Computed values

r2SCAN+rVV10 gives I4/mmm WSi2(001) on F-43m AlSb(100), fit 2 (remark: this method failed a lab check: work of separation) a work of separation per unit area of 2.01 J m⁻². r2SCAN+rVV10 gives Pnma Cr3C2(001) on Fm-3m CdF2(111) (remark: this method failed a lab check: work of separation) a work of separation per unit area of 1.56 J m⁻².